DFT results

* ordered Sb2S1.5Se1.5 in Pm, freestanding sheet, 1L: PBE+D3(BJ) mean distance to the nearest neighbour 2.595 Å, height between the outermost atoms 6.582 Å, lattice constant a 3.904 Å, lattice constant b 9.264 Å
* Cs2AgYF6 in Fm-3m, neutral Y antisite on the Ag site, calculated in a cell of 40 atoms: HSE06 net spin moment of the cell 0.000 μB, largest spin moment on one atom 0.000 μB